Computed values

* ZrNb (Pmm2), on the lattice of TaNb: PBEsol computed band gap 0.00 eV
* Sr2IrPtGa4 (Amm2, #38): revTPSS computed band gap 0.00 eV
* C18H10Te4 (P-1, #2), at 1.5 GPa: r2SCAN+D4 computed band gap 0.00 eV
* BeZnSe2 (P1, #1): HSE06 computed band gap 3.48 eV